Calculated properties

According to r2SCAN, orthorhombic Pr₄C₂Cl₅ (#71) has a states at the Fermi level of 0.18 per eV per atom.
At the r2SCAN level, Na2AgPbF8 (Cmmm) shows a hole mass (along a) of 16 m_e.
According to r²SCAN+rVV10, rhombohedral Ag₃Bi₃SnSe₈ (#166) has an elastic constant (C11) of 95.0 GPa, an elastic constant (C12) of 39.7 GPa, an elastic constant (C13) of 42.6 GPa, an elastic constant (C33) of 72.9 GPa, an elastic constant (C44) of 21.3 GPa and an elastic constant (C14) of -5.3 GPa.
According to r2SCAN, monoclinic Ca₂SnIrO₆ (#14) has a mean Bader charge (Ca) of 1.60 e, a mean Bader charge (Sn) of 2.53 e, a mean Bader charge (Ir) of 1.77 e and a mean Bader charge (O) of -1.25 e.
At the r2SCAN level, monoclinic La₂NiIr (#11) shows a shear modulus of 20.8 GPa, a Young's modulus of 56.8 GPa, a Poisson ratio of 0.37, a density of 9.36 g/cm³, a hydrostatic bulk modulus of 70.1 GPa and a universal anisotropy index of 0.60.
At the r2SCAN level, trigonal RbKRuF₆ (#149) shows a hole mass (along c) of 39 m_e.
At the r2SCAN level, Sr2Pd3GeSb4 (P-4m2) shows a mean interband ε2 from 800 to 2500 nm of 32.
At the r2SCAN level, La4Cu2In5 (P2/m) shows a unscreened plasma energy of free electrons of 3.24 eV, a least unscreened plasma energy over polarisations of 2.44 eV, a lowest plasmon of 11.61 eV, a plasmonic quality −ε1/ε2 at 633 nm of 0.34, a sunlight absorbed by an opaque piece of 40 % and a daylight through a 10 nm film of 27 %.
According to r²SCAN+rVV10, K2Dy2NpSe6 (C2/m) has a mean Bader charge (K) of 0.82 e, a mean Bader charge (Dy) of 1.89 e, a mean Bader charge (Np) of 1.92 e and a mean Bader charge (Se) of -1.22 e.
At the r2SCAN level, orthorhombic Na₃LiP₂O₇ (#20) shows a mean Bader charge (Na) of 0.89 e, a mean Bader charge (Li) of 0.90 e, a mean Bader charge (P) of 3.86 e and a mean Bader charge (O) of -1.61 e.
At the r²SCAN+rVV10 level, tetragonal BaPtCl₄ (#119) shows an electron effective mass of 0.99 m_e.
At the HSE06 level, CaSbAsO6 (P-31c) shows a calculated band gap of 5.09 eV.